Computed values

compound  case  method  remark  log10 of the reaction probability per collision from the gas (300 °C, if the layer doesn't block it)
reaction Ru(cod)(CO)3* → Ru(cyclo[CCH2CH2CHCHCH2CH2CH])(CO)3* + H* on Ru(0001) precovered with 7.5 CO per nm²  1.59 nm² cell, cod: 1,5-cyclooctadiene  harmonic transition-state theory on RPBE//rev-vdW-DF2  may be too fast, as any rise to the separated fragments isn't counted  -23.2